Computed values

Mo1 S2 Te2 W1 (Cm), nanosheet, 2-layer by DFT (LDA) → average electron effective mass 0.45 m_e
ordered Al₁.₅In₄.₅S₇ (Pm) by DFT-PBEsol (remark: doubtful: the cell and its end members may not have kept one structure) → excess enthalpy over a mechanical mixture of P21/m In₆S₇ and P21/m Al₆S₇ 10.83 meV per atom
TiWN (P3m1), (11-20) surface, 7.5 Å film by DFT-PBE → average nearest-neighbor distance ⟨dNN⟩ 2.039 Å, slab thickness between the outermost nuclei 6.035 Å, closest atom–atom distance 1.973 Å
Ta2W2TiC5 (I4/mmm), (110) surface, 4.4 Å film by DFT-PBEsol → surface energy γ 1.70 J m⁻²
La1 P4 Y3 (I4/mmm) by DFT-PBE → volume 24.0 A^3/atom
Ce1 Ge1 Ni2 Si1(100) surface (I4mm), 8.2 Å thick by DFT-PBE → density of electronic states g(E) within roughly 0.2 eV on either side of the Fermi level 1.787 states/eV per atom
Au1 In2(100) surface (P4/nmm), 8.9 Å thick by DFT-PBE → work function 4.15 eV
CdZn5O6 (P3m1), In substituting for Zn (site 2 of 5), 20% In by DFT-PBEsol (remark: doubtful) → total magnetic moment per cell 0.002 Bohr magnetons, largest local magnetic moment (spin contribution) 0.001 Bohr magnetons
Ga1 N6 Sc2 Y3 (P2/m) by DFT-r2SCAN → volume 13.0 A^3/atom
Bi2 Mn1 Se2 Te2 (R3m), nanosheet, 2-layer by vdW-DF → total magnetic moment per atom 0.71 μ_B/atom
C2 Cd1 Mg1 Sc6 (Fm3̄m), point defect In_Mg, site fraction 1/4 by DFT-PBE (remark: doubtful: it includes the strain energy of another functional's geometry) → substitution energy -1.87 eV
N3 Nb1 Ti2(001) surface (I4/mmm), 19.4 Å thick by optB86b-vdW (remark: doubtful: it includes the strain energy of another functional's geometry) → surface energy γ 1.74 J m⁻²
La3 O6 Y1 (P3m1) by HSE06@PBE → computed largest gap near EF 5.711 eV, computed E_LUMO − E_HOMO 5.711 eV
ordered Ga₀.₁₂₅Al₀.₈₇₅(112̄0) surface (R3̄m), 5.5 Å thick by WC → density of states at the Fermi energy 0.384 states/eV per atom
ordered Hf₀.₅Zr₀.₅O₂(010) surface (P2₁/m), 7.1 Å thick by HSE06@PBE → VBM depth below vacuum 7.01 eV
Al4 Cd1 Mg1 S8 (F4̄3m) by DFT-r2SCAN → average electron effective mass 0.42 m_e